{"formula": "Ca3LaAsSe3", "sg": "I-43m", "xc": "HSE", "theoretical energy band gap [eV]": 1.79}
{"formula": "(001) Ba2Ca3Si2N6 surface", "sg": "P-1", "xc": "r²SCAN", "γ_surf [J m-2]": 0.72}
{"formula": "Gd2CrO6", "sg": "C2/c", "xc": "r²SCAN", "remark": "the magnetic order is undecided", "highest magnetic moment on any atom [μ_B]": 6.84, "magnetization [T]": 0.00, "min(E_non-FM) − EFM [meV per magnetic atom]": -2}
{"formula": "Hf15WC16", "sg": "Im-3m", "xc": "r²SCAN", "bulk modulus [GPa]": 255}